Simulation summary

[HSE06-D3(BJ)//r2SCAN+rVV10 with a CCSD(T) cluster correction] α-cristobalite SiO₂(101) with 4.9 × 10¹⁴ Si-CH₃ cm⁻², etch step (*O)3Si(CH3) + HF(g) + NH3(g) → (*O)3SiF + CH4(g) + NH3(g) (HF replacing CH3, with NH3 as the proton's relay), simulation cell of 1.63 nm² (remark: r2SCAN+rVV10 missed its lab check on barriers): activation energy Ea with respect to the adsorbed reactant state = 1.75 eV, ΔETS vs. isolated reactants = 0.94 eV, reverse barrier from the adsorbed products = 2.94 eV
[RPBE//r2SCAN+rVV10] otherwise uncovered (101̄0) surface of AlN, reaction Ga(CH3)3(g) + NH2* → NH(Ga(CH3)2)* + CH4(g) (exchange with a surface group; the two bonds swap partners) at a surface Al atom, H adsorbed on a neighbouring N atom, 1.23 nm² slab cell (remark: not checked against measurements; other bonds change too; the reference surface relaxed to a lower form; the surface rearranged as it relaxed): activation barrier from an intermediate = 1.92 eV, energy of the transition state above the separated reactants = 0.26 eV, reverse activation energy from an intermediate = 1.78 eV
[RPBE//r2SCAN+rVV10] bare a-HfO₂, etch step NF3(g) → 2 F (each on 1 Hf) + NF (on 1 O), with the surface's Hf-O parted (NF3 breaking its N-F bond), surface area of 1.19 nm² per cell (remark: not checked against measurements; one patch of a glass that a learned potential made): energy barrier from the adsorbed state = 0.09 eV, ΔETS (relative to the separated reactants) = 0.24 eV, reverse barrier = 4.23 eV, overall activation energy, taken as the largest climb from any state to a later one = 0.24 eV
[rev-vdW-DF2//r2SCAN+rVV10] H-covered Si(110) with one adatom bound to each topmost Si, etch step H2O2(g) → H2O (near the surface, with no covalent bond to it) + O (on the site's own Si and its neighbour H), with the surface's Si-H (the named bond) parted (the first reaction of H2O2 near the Si-H end group's bond of (*Si)(*SiH)2SiH), simulation cell of 1.25 nm² (remark: r2SCAN+rVV10 missed its lab check on barriers; another bond may react more easily): activation energy Ea with respect to the adsorbed reactant state = 0.64 eV, ΔETS vs. isolated reactants = 0.43 eV, reverse barrier = 4.67 eV, effective barrier (largest energy rise from an earlier to a later state along the pathway) = 0.64 eV